DFT-HSE06 predicts that 4H-ZnS [P63mc] (-0.5% biaxial strain in the (11-20) plane) has a calculated band gap of 3.4 eV. When unstrained ZnS (4H, P63mc) is measured, the band gap is 3.85 eV.

BLYP predicts that Nb4Au [Fmmm] has a calculated band gap of 0.0 eV.

r2SCANh+SOC predicts that RbIBr2 [R-3m] (-1.2% uniaxial strain along [0001]) has a calculated band gap of 2.8 eV.

DFT-HSE06 predicts that O<sub>2</sub>Sr [I4/mmm, tetragonal] (at 6 GPa) has a calculated band gap of 4.6 eV.

DFT-r2SCAN predicts that ordered ZnSn<sub>0.75</sub>Si<sub>0.25</sub>P<sub>2</sub> [C2, monoclinic] (-1.2% biaxial strain in the (001) plane) has a calculated band gap of 1.4 eV.

HSE06+D3 predicts that Au<sub>2</sub>CaGeS<sub>2</sub>Se<sub>2</sub> [C2, monoclinic] (+2.4% biaxial strain in the (100) plane, other dimensions held) has a calculated band gap of 2.0 eV.

SOGGA predicts that VIrCoSn [F-43m] (on the lattice of MnIrCoSn) has a calculated band gap of 0.0 eV.

DFT-HSE06 gives ordered Mg<sub>0.2</sub>Hg<sub>0.4</sub>Zn<sub>0.4</sub>Se [R3m, rhombohedral] (on the lattice of CdHg2Zn2Se5) a calculated band gap of 0.8 eV.

DFT-HSE06 gives Ge<sub>2</sub>IrRhSr [I-4m2, tetragonal] (+0.5% biaxial strain in the (110) plane) a calculated band gap of 0.0 eV.

HSE12s predicts that CoRhNiAg [Cmm2] has a calculated band gap of 0.0 eV.

DFT-r2SCAN predicts that Fe3Al [I4/mmm] (-3% biaxial strain in the (001) plane, other dimensions held) has a calculated band gap of 0.0 eV. In experiments on unstrained Fe3Al (Fm-3m), the band gap is 0 eV (metallic, no gap).

DFT-HSE06 gives Tl3BiTe4 [I4/mmm] a calculated band gap of 0.0 eV.

optB88-vdW predicts that C<sub>5</sub>H<sub>4</sub>N<sub>2</sub>O<sub>2</sub> [P2<sub>1</sub>/m, monoclinic] has a calculated band gap of 2.8 eV.

PBEsol+D3(BJ) predicts that SiIBr2 [C2/m] (on the lattice of GeIBr2) has a calculated band gap of 3.4 eV.

GW (G0W0 from r2SCAN) predicts that MgNa<sub>2</sub>S<sub>4</sub>Sn [P-42m, tetragonal] has a calculated band gap of 3.5 eV.

DFT-HSE06 gives WRu3CoSi5 [P4mm] (-1.2% biaxial strain in the (001) plane) a calculated band gap of 0.0 eV.